compound, space group, theory, result, expt.
SbAsSSe2, C2/m, rev-vdW-DF2, Voigt–Reuss–Hill shear modulus 23.42 GPa; polycrystalline Young's modulus (Hill) 58.20 GPa; highest Γ-point phonon frequency of the simulation cell 237.0 1/cm; νH 0.243, -
AgAuS, P21/m, rVV10, Voigt–Reuss–Hill shear modulus 10.23 GPa; polycrystalline Young's modulus (Hill) 28.07 GPa; νH 0.373; longitudinal sound velocity vl (polycrystalline) 2.508 km/s; transverse sound velocity vt of the polycrystalline aggregate 1.129 km/s, -
CdHgSTe, Pmm2, PET-OMAD-S (machine-learned potential), Voigt–Reuss–Hill shear modulus 12.71 GPa; polycrystalline Young's modulus (Hill) 35.04 GPa; νH 0.379; longitudinal sound velocity vl (polycrystalline) 3.126 km/s; transverse sound velocity vt of the polycrystalline aggregate 1.382 km/s; Debye temperature ΘD from the average sound velocity 150.3 K, -
rhombohedral Ca2Pd3Sn2, R3m, PET-OMAD-S (machine-learned potential), Voigt–Reuss–Hill shear modulus 29.61 GPa; polycrystalline Young's modulus (Hill) 78.57 GPa; single-crystal elastic constant C11 120.6 GPa; single-crystal elastic constant C12 68.82 GPa; single-crystal elastic constant C13 52.12 GPa; single-crystal elastic constant C33 100.8 GPa, -
rhombohedral RaPdCl6, R-3m, PET-MAD-S 1.6 (machine-learned potential), Voigt–Reuss–Hill shear modulus 9.91 GPa; polycrystalline Young's modulus (Hill) 25.91 GPa; single-crystal elastic constant C11 25.60 GPa; single-crystal elastic constant C12 13.87 GPa; single-crystal elastic constant C13 18.97 GPa; single-crystal elastic constant C33 69.35 GPa, -
tetragonal Sc3Ni2Hg, P4/mmm, SevenNet-l3i5 (machine-learned potential), Voigt–Reuss–Hill shear modulus 28.21 GPa; polycrystalline Young's modulus (Hill) 77.20 GPa; single-crystal elastic constant C11 137.3 GPa; single-crystal elastic constant C12 77.10 GPa; single-crystal elastic constant C13 81.81 GPa; single-crystal elastic constant C33 124.7 GPa, -
rhombohedral Sn3Ge3Pb4, R3m, PET-OMat-S (machine-learned potential), Voigt–Reuss–Hill shear modulus 10.60 GPa; polycrystalline Young's modulus (Hill) 28.78 GPa; single-crystal elastic constant C11 47.90 GPa; single-crystal elastic constant C12 23.24 GPa; single-crystal elastic constant C13 27.52 GPa; single-crystal elastic constant C33 51.95 GPa, -
bromellite (BeO), -, r²SCAN, Voigt–Reuss–Hill shear modulus 164.7 GPa; polycrystalline Young's modulus (Hill) 395.6 GPa; ΔE (vs. P42/mnm phase) -14.77 meV atom⁻¹; νH 0.201; longitudinal sound velocity vl (polycrystalline) 12.08 km/s, "shear modulus 161.8 GPa (polycrystal, 298 K), Young's modulus 310 GPa (ceramic, 98% BeO), Poisson's ratio 0.26 (hexagonal, ceramic, 99.5% pure), longitudinal speed of sound 12.157 km/s (wurtzite, 298 K, Hill average of single-crystal elastic constants, ultrasonic pulse)"
trigonal Ca2SCl2, P-3m1, LDA, Voigt–Reuss–Hill shear modulus 17.14 GPa; polycrystalline Young's modulus (Hill) 43.41 GPa; single-crystal elastic constant C11 74.59 GPa; single-crystal elastic constant C12 23.66 GPa; single-crystal elastic constant C13 19.81 GPa, -
orthorhombic PtCu2Al3, Cmmm, MACE-MPA-0 (machine-learned potential), Voigt–Reuss–Hill shear modulus 41.71 GPa; polycrystalline Young's modulus (Hill) 114.2 GPa; νH 0.369; longitudinal sound velocity vl (polycrystalline) 4.974 km/s; transverse sound velocity vt of the polycrystalline aggregate 2.266 km/s; Debye temperature ΘD from the average sound velocity 317.5 K, -
tetragonal SrRu2SiP, I4mm, PET-OMat-S (machine-learned potential), Voigt–Reuss–Hill shear modulus 66.02 GPa; polycrystalline Young's modulus (Hill) 155.0 GPa; single-crystal elastic constant C11 230.2 GPa; single-crystal elastic constant C12 82.06 GPa; single-crystal elastic constant C13 32.69 GPa; single-crystal elastic constant C33 78.14 GPa, -
tetragonal LuTiSn, P4/nmm, MACE-MPA-0 (machine-learned potential), Voigt–Reuss–Hill shear modulus 37.53 GPa; polycrystalline Young's modulus (Hill) 96.45 GPa; single-crystal elastic constant C11 114.0 GPa; single-crystal elastic constant C12 69.74 GPa; single-crystal elastic constant C13 41.33 GPa; single-crystal elastic constant C33 139.8 GPa, -
orthorhombic CdHg2ZnTe4, Pmm2, MACE-MPA-0 (machine-learned potential), Voigt–Reuss–Hill shear modulus 14.58 GPa; polycrystalline Young's modulus (Hill) 38.59 GPa; νH 0.323; longitudinal sound velocity vl (polycrystalline) 2.940 km/s; transverse sound velocity vt of the polycrystalline aggregate 1.503 km/s; Debye temperature ΘD from the average sound velocity 153.2 K, -
triclinic Ir4Bi3SbP4, P1, GGA-PBEsol, Voigt–Reuss–Hill shear modulus 88.17 GPa; polycrystalline Young's modulus (Hill) 221.2 GPa; highest Γ-point phonon frequency of the simulation cell 465.7 1/cm; mixing enthalpy with respect to P21/c IrSbP and P21/c IrBiP 6.352 meV atom⁻¹; νH 0.254; longitudinal sound velocity vl (polycrystalline) 4.766 km/s, -
monoclinic Ag2HgSnSe2S2, C2, PET-OMAD-S+D3(BJ) (machine-learned potential), Voigt–Reuss–Hill shear modulus 11.76 GPa; polycrystalline Young's modulus (Hill) 32.93 GPa; highest Γ-point phonon frequency of the simulation cell 331.8 1/cm; mixing enthalpy with respect to I-42m Ag2HgSnS4 and I-42m Ag2HgSnSe4 -1.384 meV atom⁻¹; νH 0.400; longitudinal sound velocity vl (polycrystalline) 3.318 km/s, -
SrPdPt3Ag, R3m, PET-OMAD-S (machine-learned potential), Voigt–Reuss–Hill shear modulus 58.45 GPa; polycrystalline Young's modulus (Hill) 154.3 GPa; highest Γ-point phonon frequency of the simulation cell 250.5 1/cm; mixing enthalpy with respect to F-43m SrPd4Ag and F-43m SrPt4Ag -3.505 meV atom⁻¹; νH 0.320; longitudinal sound velocity vl (polycrystalline) 4.019 km/s, -